Computed values

cubic ordered In0.25Ga0.75As (space group P-43m), neutral interstitial arsenic, supercell of 32 atoms by DFT-PBEsol (remark: doubtful: the moment doesn't fit the electron count, so bands are partly filled on this k-mesh) → net spin magnetic moment per cell 0.852 Bohr magnetons, largest single-site spin moment (m_max) 0.106 Bohr magnetons